Simulation summary

## the gas-phase dissociative electron attachment e⁻ + GaH3(NH3) → GaH2(NH3)⁻ (as loosely held pieces) + H
ωB97M-V//ωB97X-D3(BJ) results
remark: not checked against measurements
thermodynamic threshold energy at 0 K: 2.77 eV

## amorphous Al$_2$O$_3$/amorphous InGaZn$_4$O$_7$ heterostructure, O atom (bonded to 1 H at 0.97 Å and 3 Al at 1.98 to 2.10 Å; bonded to the added H; 1.7 Å into the amorphous Al2O3 from the interface) at an O vacancy with added 2 H (charge +4; 0.1 Å into the amorphous InGaZn4O7 from the interface) in a stack
r2SCAN ΔSCF on HSE06 geometries results
remark: atoms' shifts narrowly missed their lab check; one small model of the interface; includes a wider rearrangement of the stack; the passivant doesn't stay bonded at the defect
O 1s core-level shift (CLS) referenced to the same atom in the defect-free cell: 3.93 eV

## CH$_3$CH(CH$_3$)O* dissociation to CH$_3$C(CH$_3$)O* + H* at the (111) surface of iridium
harmonic transition-state theory on r2SCAN+rVV10//rev-vdW-DF2 results
remark: the same calculation in rev-vdW-DF2 missed its lab check on barriers
log10 of the forward rate coefficient in s⁻¹ at 200 °C: 12.0
log10 of the forward rate coefficient in s⁻¹ at 300 °C: 12.2
log10 of the forward rate coefficient in s⁻¹ at 400 °C: 12.4
common logarithm of the rate constant of the back reaction in s⁻¹ per site, at 300 °C and unit coverages: 8.7

## Mo [Im-3m], S on Mo's site
DFT (PBEsol) results
remark: a doubtful electronic state; this method missed its lab check
lowest eigenvalue of the elastic dipole tensor (positive for lattice expansion): -6.4 eV
middle principal value of the elastic dipole tensor P$_{ij}$ (positive = expands the crystal): -6.2 eV
highest principal component of the elastic dipole tensor, P$_{max}$ (positive for expansion of the host): -6.2 eV

## inward hopping of C at the Si termination of Mo$_3$Si(110), 1.5 C atoms/nm², from its most stable site up to 2.15 Å deep to that 2.15 to 4.3 Å deep
rev-vdW-DF2 + harmonic transition-state theory results
remark: not checked against measurements
log₁₀(k/s⁻¹) at 200 °C: -4.9
log₁₀(k/s⁻¹) at 300 °C: -1.8
log₁₀(k/s⁻¹) at 400 °C: 0.4

## CoSi$_2$ [Fm$\bar{3}$m], unsupported Ø 0.62 nm nanowire with [110] axial orientation, made, 9 atoms per repeat, as Co3Si6
DFT (r2SCAN) results
remark: magnetic here, unlike the bulk, perhaps spuriously; functionals differ widely on its moments; another spin state competes
largest local magnetic moment on any atom: 0.80 Bohr magnetons
minimum local magnetic moment (negative if antiparallel to the largest): -0.01 Bohr magnetons
net total of the atom-resolved magnetic moments (9-atom cell): 1.81 Bohr magnetons

## reaction Ir(acac)3(g) + AlI3(g) + 21/2 H2(g) → IrAl(s) + 15/2 C2H4(g) + 3/2 I2(g) + 6 H2O(g), acac: acetylacetonate
rev-vdW-DF2 results
remark: this method missed its lab check, putting depositions too far uphill
electronic contribution to the reaction energy: 1.27 eV
reaction free energy ΔG(T = 200 °C, p$_i$ = 1 bar for each gas): -0.79 eV
reaction free energy ΔG(T = 300 °C, p$_i$ = 1 bar for each gas): -1.46 eV
reaction free energy ΔG(T = 400 °C, p$_i$ = 1 bar for each gas): -2.09 eV

## gas-phase ion-pair formation e⁻ + AlMe2(PH3) → AlMe2⁻ + PH3⁺ + e⁻
PBE0-D3(BJ)//ωB97X-D3(BJ) results
remark: not checked against measurements
thermodynamic threshold energy at 0 K: 9.45 eV

## gas-phase dissociative ionization e⁻ + RhCp(CO)(N2) → Rh(CO)(N2) + Cp⁺ + 2 e⁻
r2SCAN-D4//ωB97X-D3(BJ) results
remark: not checked against measurements
thermodynamic threshold energy at 0 K: 11.55 eV

## polar orthorhombic (Pca21) ZrO2 with Al on 6.25% of the cation sites, compensating vacancies on 1.56% of the O sites and uncompensated vacancies on 1.56% of the O sites, stress-free, one quasi-random Zr30Al2O62 cell, single domain, axis 1 the long one and 3 along the polarization as counted from fluorite
r2SCAN+rVV10 results
remark: not checked against measurements; uncertain, as one strain is very soft
piezoelectric strain constant d$_{33}$: -3.9 pm/V
piezoelectric strain constant d$_{31}$: -6.3 pm/V
piezoelectric strain constant d$_{32}$: -2.1 pm/V
piezoelectric strain constant d$_{15}$: -10.8 pm/V
piezoelectric strain constant d$_{24}$: 11.5 pm/V

## amorphous InGaZnO4 (cooled at 270 K/ps), O atom (neighbours Zn at 1.87 Å (which has 4 O), Zn at 1.94 Å (4 O), In at 2.03 Å (5 O)), defect-free, quenched sample 3
HSE06 ΔSCF on r2SCAN geometries results
remark: not checked against measurements; a learned potential made the glass
O 1s binding energy relative to the average for oxygen in the defect-free film: -1.15 eV

## wurtzite AlN co-doped with Li (16.7% of cation sites) and P (16.7% of cation sites), stress-free, one quasi-random Al32Li8P8N48 cell, single domain
hybrid DFT (HSE06) results
remark: not checked against measurements
elastic stiffness C$_{11}$: 302 GPa
elastic stiffness C$_{12}$: 97 GPa
elastic stiffness C$_{13}$: 89 GPa
elastic stiffness C$_{33}$: 255 GPa
elastic stiffness C$_{44}$: 97 GPa

## fully passivated Ge(100)-2×1 with one OH on each dimer atom along one side of the row and one H on each along the other, band of the Ge-O stretch of OH bonded to Ge (one mode per cell) at the reacting site after the step O-H* + Hf(NMe2)4 → O-Hf(NMe2)3* + HNMe2, 1.3 nm² cell
rev-vdW-DF2 results
remark: not checked against measurements; the product may have lower forms
per-cell infrared absorption intensity for light polarized normal to the surface: 11 km/mol

## isolated system of one neutral zirconium atom and one neutral lanthanum atom, lowest electronic state found
scalar-relativistic r2SCAN results
HOMO eigenvalue at an interatomic distance of 0.35 Å: -3.34 eV
HOMO eigenvalue at an interatomic distance of 0.4 Å: -3.61 eV
HOMO eigenvalue at an interatomic distance of 0.45 Å: -3.60 eV
HOMO eigenvalue at an interatomic distance of 0.5 Å: -3.92 eV
HOMO eigenvalue at an interatomic distance of 0.6 Å: -2.88 eV
HOMO eigenvalue at an interatomic distance of 0.7 Å: -3.89 eV

## zinc-blende GaP [F$\bar{4}$3m], Ga self-interstitial (Ga$_\text{i}$), charge +2, spin 1/2, about Td symmetry, nucleus: P with 4 Ga at 2.35 to 2.36 Å, 9.74 Å from the atom with the most spin, mean of 12 alike
hybrid DFT (HSE06) results
remark: the isotropic part lacks core polarization
³¹P HFC A$_{xx}$ (principal value of smallest magnitude): 4.50 MHz
intermediate-magnitude principal value of the ³¹P hyperfine tensor: 4.66 MHz
strongest principal phosphorus-31 hyperfine coupling: 7.07 MHz

## gas-phase dissociative ionization e⁻ + RhCp(CO)(PF3) → Rh(CO)(PF3)⁺ + Cp + 2 e⁻
ωB97M-V//ωB97X-D3(BJ) results
remark: not checked against measurements
thermodynamic threshold energy at 0 K: 11.35 eV